formula	symmetry	case	method	remark	computed band gap Eg [eV]
NbSe₆TaTe₂W₂	P3m1	-	r2SCAN+rVV10	-	0.0
Li₂Rb₂SeTe	P4mm	-	PBEsol	-	2.2
AsB₄NP₂	Pmm2	3 GPa	LDA	-	0.0
ordered Mg₀.₂₅Hg₀.₇₅Te	P4̄3m	-	PBEsol	doubtful: the gap is so narrow that the bands may be crossed or inverted	0.1
Cd₄SSeTe₂	Cm	-	evGW0@r2SCAN	-	1.4
Mo₄ReS₆Te₄	R3m	1 GPa	rev-vdW-DF2	-	0.0
CO₂	R3̄c	1 GPa	LDA	-	6.6
C₁₀H₁₂N₂O₈S₂	P1̄	1 GPa	HSE06+D3(BJ)	-	5.1
Pd₂NiSn₄ intermetallic	R3̄m	+4.5% uniaxial deformation along [11̄00], cell otherwise fixed	HSE06	-	0.0
Sr4Pd3Sn	Pmm2	-	PBEsol	-	0.0
silver tin indium telluride AgSn₂InTe₄	P2/m	+3% (100) biaxial strain, out-of-plane dimension fixed	r2SCAN	-	0.0
hafnium titanium molybdenum nitride HfTiMo₂N₂	Pm	-	HSE06	-	0.0